Within PBEsol+D3, RbMgCl3 in Pm-3m (+0.5% biaxial strain in the (110) plane) (remark: without LO-TO splitting) is found to have a top zone-centre optical mode of 290 cm^-1. Ag2As3CuSr3 in No. 155 ((10-10) in-plane biaxial strain of -2%) was studied in PET-OMAD-S (machine-learned potential) (remark: without LO-TO splitting), where its top zone-centre optical mode equals 236 cm^-1. RhPt2 in P-3m1 was studied in DFT-PBEsol (remark: without LO-TO splitting), where its top zone-centre optical mode equals 212 cm^-1. Within DFT (r2SCAN), C6HfSi5 in No. 146 ((0001) in-plane biaxial strain of +3%) (remark: without LO-TO splitting) is found to have a top zone-centre optical mode of 837 cm^-1. Within DFT-PBEsol, AlIn2La3 in No. 164 (remark: without LO-TO splitting) is found to have a top zone-centre optical mode of 205 cm^-1. B8 magnesium telluride ((0001) in-plane biaxial strain of +1%) was studied in DFT (r2SCAN) (remark: without LO-TO splitting), where its top zone-centre optical mode equals 305 cm^-1. Al8As5PSb2 in No. 160 was studied in DFT (r2SCAN) (remark: without LO-TO splitting), where its top zone-centre optical mode equals 440 cm^-1. hexagonal yttrium disilicide ([0001] axis strained uniaxially by +1.6%) was studied in hybrid DFT (HSE06) (remark: doubtful: differences from other cells or methods may come from unequal k-meshes, smearings or other settings; without LO-TO splitting), where its top zone-centre optical mode equals 429 cm^-1. Bi2SSe2 in No. 166 was studied in r2SCAN+D3(BJ) (remark: without LO-TO splitting), where its top zone-centre optical mode equals 225 cm^-1. Within DFT (r2SCAN), HgLi2Se2SiTe2 in No. 42 ([010], [100] shear strain component = +2.4%) (remark: without LO-TO splitting) is found to have a top zone-centre optical mode of 403 cm^-1. Within DFT-PBEsol, LiLuS2 in No. 141 (remark: without LO-TO splitting) is found to have a top zone-centre optical mode of 298 cm^-1. Within DFT (r2SCAN), TaPb2CGe2 in I-4m2 (remark: without LO-TO splitting) is found to have a top zone-centre optical mode of 500 cm^-1. Cu2Zr3 in No. 139 was studied in PET-OMat-S (machine-learned potential) (remark: without LO-TO splitting), where its top zone-centre optical mode equals 209 cm^-1. AuAgCu2 in P4/mmm was studied in hybrid DFT (HSE06) (remark: without LO-TO splitting), where its top zone-centre optical mode equals 191 cm^-1. Hg3MgS2Se2 in No. 160 was studied in SG4 (remark: without LO-TO splitting), where its top zone-centre optical mode equals 299 cm^-1. Within r2SCAN+D3(BJ), Hf3Zr2S6Se4 in P3m1 (at 0.5 GPa) (remark: without LO-TO splitting) is found to have a top zone-centre optical mode of 347 cm^-1.